clean Ge(100)-p(2×2) with buckled dimers, surface Ge atom (bonded to 3 Ge, and to C of the adsorbate; 0.4 Å below the adsorbate-free surface's top heavy atom) beside reacted Pt(MeCp)Me3 (split into C8H13Pt (on Ge) and CH3 (on Ge)), coverage 0.78 per nm² by HSE06 ΔSCF on r2SCAN+rVV10 geometries (remark: its lab check passed, but had no case like this; a 3p hole stands in for the 3d one; other products may be lower) → core-level Ge 3d5/2 binding energy (from the vacuum level of the adsorbate-free surface, calibrated to one measured line) 33.56 eV, core-level Ge 3d5/2 binding-energy shift (relative to the substrate's own line) -0.26 eV